When w-boron nitride(10-10) surface (thickness t = 6.6 Å) is calculated with MS2, the ionization energy is 5.81 eV.

When Zn2SrBaO2S2 (No. 38) is calculated with GGA-PBEsol, the energy of formation is -1.85 eV/atom.

When a 2D form of ordered Cd0.5Zn0.5Cl2 (No. 10) (N = 3 layers) is calculated with PBE+D3(BJ), the cleavage energy is 0.20 J/m2.

We ran optB86b-vdW on a sheet of BiAsSeTe2 (R3m) (2 layers) and found that its calculated smallest direct gap is 0.560 eV.

We ran r2SCAN+rVV10 on the (100) surface of NaFeAs (P4/nmm) (9.8 Å film) (remark: doubtful) and found that its density of states within about 0.2 eV of the Fermi level is 0.839 states/eV per atom.

When a neutral carbon vacancy (V_C) (next to 6 Hf) in MoHf3C4 (No. 166) (32-atom supercell, elemental reference states) is calculated with GGA-PBE (remark: doubtful: it includes the strain energy of another functional's geometry), the defect formation energy is 1.55 eV.

When MoNbO4 (No. 1) is calculated with LDA, the volume is 11.3 Å³/atom.

When Hf4Al3 (Cmmm) is calculated with GGA-PBEsol, the density of states within about 0.4 eV of the Fermi level is 0.493 states/eV per atom.

We ran WC on palladium monosilicide(001) surface (No. 59) (thickness t = 20.0 Å) (remark: doubtful: it includes the strain energy of another functional's geometry) and found that its surface energy is 1.20 J/m2.

When TiHfCO (No. 160) is calculated with r2SCAN+rVV10, the density of states within about 0.4 eV of the Fermi level is 0.345 states/eV per atom.

When GaSc2N3 (No. 164) is calculated with GGA-PBEsol, the energy of formation is -1.43 eV/atom.

When ordered Hf0.75Ti0.25N (No. 221) is calculated with LDA, the density is 12.38 g/cm³, the mean distance to the nearest neighbour is 2.205 Å, the lattice constant a is 4.410 Å, the mean distance from Ti to its 6 nearest neighbours is 2.205 Å and the mean distance from Hf to its 6 nearest neighbours is 2.205 Å.

We ran GGA-PBEsol on an aluminum-on-silicon substitution (Al_Si) (site 2 of 4) in PtTi3Si4 (No. 6) (x_Al = 12.5%) and found that its lattice constant a is 5.025 Å, its lattice constant b is 3.745 Å, its lattice constant c is 6.225 Å, its mean distance from the doped site to its 9 nearest neighbours is 2.655 Å and its change in volume per atom is 1.080 %.

We ran GGA-PBE on a neutral zinc vacancy (V_Zn) in ZnBe3O4 (No. 121) (in-plane strain: +0.5% biaxial, plane: (001), cell size: 32 atoms, μi = μi(pure element)) (remark: doubtful: it includes the strain energy of another functional's geometry) and found that its defect formation energy is 4.69 eV.

We ran r²SCAN on a neutral chromium vacancy (V_Cr) (site 1 of 4) in ordered Cr2S1.5Se1.5 (No. 146) (periodic cell with 30 atoms) (remark: doubtful: the moment doesn't fit the electron count, so bands are partly filled on this k-mesh) and found that its calculated gap between filled and empty levels is 0.000 eV and its calculated widest gap near the Fermi level is 0.233 eV.

We ran PBE+D3(BJ) on a 2D form of InYCl2 (No. 160) (N = 2 layers) and found that its cleavage energy is 0.26 J/m2.

We ran r²SCAN on a neutral tellurium vacancy (V_Te) in AlInCTe (No. 160) (periodic cell with 28 atoms) and found that its density of states within about 0.4 eV of the Fermi level is 0.174 states/eV per atom.

When a neutral indium vacancy (V_In) in AlIn2As3 (No. 119) (30-atom supercell, elemental reference states) is calculated with revTPSS (remark: doubtful: it includes the strain energy of another functional's geometry), the defect formation energy is 3.22 eV.

When AlGaIn2Se6 (No. 146) is calculated with r²SCAN, the energy of formation is -0.67 eV/atom.

We ran GGA-PBE on Al2Mo (No. 65) and found that its density of states within about 0.2 eV of the Fermi level is 0.726 states/eV per atom.

When a neutral carbon vacancy (V_C) (next to 3 Al and 3 Zr) in Zr2Al4C5 (No. 166) (33-atom supercell, elemental reference states) is calculated with GGA-PBEsol, the defect formation energy is 0.73 eV.

We ran GGA-PBE on RuFe (No. 12) (remark: doubtful: it includes the strain energy of another functional's geometry) and found that its energy of mixing from Ru and Fe in the P63/mmc structure is 49.42 meV/atom.

We ran GGA-PBE on NiLiOS(11-20) surface (No. 160) (thickness t = 6.1 Å) and found that its surface energy is 0.78 J/m2.

We ran GGA-PBEsol on Cu3Ag2Ni(100) surface (No. 12) (thickness t = 8.0 Å) and found that its mean distance to the nearest neighbour is 2.527 Å, its distance between the film's outermost nuclei is 6.840 Å and its shortest distance between two atoms is 2.451 Å.